| Compound | Space group | Method | Result |
|---|---|---|---|
| pyrochlore Lu2Mn2O7 | - | r2SCAN+U | average frequency weighted by the Lu partial VDOS 120 cm-1; average frequency weighted by the Mn partial VDOS 339 cm-1; average frequency weighted by the O partial VDOS 464 cm-1 |
| B4CaO12Sc3 | #155 | r²SCAN | mean vibrational frequency 494 cm-1; Debye temperature from the mean lattice vibrational frequency 948 K; largest phonon band gap 214 cm-1; zero-point vibrational energy 91.9 meV per atom; specific heat capacity at constant volume c_V (T = 298 K) 0.801 J/(g K) |
| Hf3Te2 | #139 | r2SCAN+rVV10 | average frequency weighted by the Hf partial VDOS 117 cm-1; average frequency weighted by the Te partial VDOS 123 cm-1 |
| BaCa2H14Ti2 | #139 | r²SCAN | average frequency weighted by the Ba partial VDOS 88 cm-1; average frequency weighted by the Ca partial VDOS 184 cm-1; average frequency weighted by the Ti partial VDOS 300 cm-1; average frequency weighted by the H partial VDOS 1029 cm-1 |
| B20 FeGe | #198 | r²SCAN | average frequency weighted by the Fe partial VDOS 191 cm-1; average frequency weighted by the Ge partial VDOS 169 cm-1 |
| GaPSe4 | #82 | r2SCAN+rVV10 | average frequency weighted by the Ga partial VDOS 173 cm-1; average frequency weighted by the P partial VDOS 371 cm-1; average frequency weighted by the Se partial VDOS 141 cm-1 |
| C14H14CdN4S2 | #14 | r2SCAN+rVV10 | average frequency weighted by the Cd partial VDOS 105 cm-1; average frequency weighted by the C partial VDOS 822 cm-1; average frequency weighted by the N partial VDOS 627 cm-1; average frequency weighted by the H partial VDOS 1642 cm-1; average frequency weighted by the S partial VDOS 228 cm-1 |
| SSeZr | #11 | r2SCAN+rVV10 | average frequency weighted by the Zr partial VDOS 152 cm-1; average frequency weighted by the Se partial VDOS 149 cm-1; average frequency weighted by the S partial VDOS 250 cm-1 |
| CdMoO6Te | #113 | r2SCAN+rVV10 | average frequency weighted by the Cd partial VDOS 128 cm-1; average frequency weighted by the Mo partial VDOS 281 cm-1; average frequency weighted by the Te partial VDOS 175 cm-1; average frequency weighted by the O partial VDOS 426 cm-1 |
| Ca2GeMg2Si | #99 | r²SCAN | average frequency weighted by the Ca partial VDOS 150 cm-1; average frequency weighted by the Mg partial VDOS 237 cm-1; average frequency weighted by the Ge partial VDOS 132 cm-1; average frequency weighted by the Si partial VDOS 221 cm-1 |
| BHf5N4 | #87 | r²SCAN | average frequency weighted by the Hf partial VDOS 143 cm-1; average frequency weighted by the B partial VDOS 661 cm-1; average frequency weighted by the N partial VDOS 477 cm-1 |
| As2CaF2Fe2Sr | #99 | r²SCAN | average frequency weighted by the Sr partial VDOS 133 cm-1; average frequency weighted by the Ca partial VDOS 180 cm-1; average frequency weighted by the Fe partial VDOS 189 cm-1; average frequency weighted by the As partial VDOS 165 cm-1; average frequency weighted by the F partial VDOS 258 cm-1 |